compound	space group	system	functional	theoretical band gap [eV]
Ir7Rh2	P-31m, #162	(11-20) slab, 9.4 Å film	DFT (PBEsol)	0.00